Calculated properties

4H-CdI2, isolated sheet, 3 layers; PBE+D3(BJ); energy of cleavage 0.23 J/m2
monoclinic In3SSe2 [Cm], isolated sheet, 2 layers; HSE06@PBE; calculated minimum vertical band gap 1.818 eV